FeInCaF₆ (P312, no. 149) by DFT-PBEsol → enthalpy of formation -2.59 eV atom⁻¹
PbGa₂PdCa (I4mm, no. 107) by PET-OMat-S (machine-learned potential) → enthalpy of formation -0.46 eV atom⁻¹
In2AlAs3 (C2221) by optB86b-vdW (remark: doubtful: it includes the strain energy of another functional's geometry) → enthalpy of formation -0.28 eV atom⁻¹
InAsSnS (R3m, no. 160) by DFT-PBEsol → enthalpy of formation -0.21 eV atom⁻¹
Ba2V2O7 (C2/m) by DFT (r2SCAN) → enthalpy of formation -2.99 eV atom⁻¹
AuTaTi (P4/nmm, no. 129) by TM → enthalpy of formation -0.27 eV atom⁻¹
Al₇CdCa₂ (P4mm, no. 99) by DFT (LDA) → enthalpy of formation -0.24 eV atom⁻¹
CuMgCsSe₂ (Cmme, no. 67) by DFT (LDA) (remark: doubtful: it includes the strain energy of another functional's geometry) → enthalpy of formation -0.88 eV atom⁻¹
YCsTe₂ (P6₃/mmc, no. 194) by PET-MAD-S 1.6 (machine-learned potential) → enthalpy of formation -1.70 eV atom⁻¹
Hg₄BeSe₅ (I4̄, no. 82) by PET-OMAD-S+D3(BJ) (machine-learned potential) → enthalpy of formation -0.25 eV atom⁻¹
AlInCu₂SSe₃ (P1, no. 1) by PBEsol+D3(BJ) (remark: doubtful: it includes the strain energy of another functional's geometry) → enthalpy of formation -0.49 eV atom⁻¹
Rb3LaCl6 (C2/m) by DFT-PBEsol → enthalpy of formation -2.19 eV atom⁻¹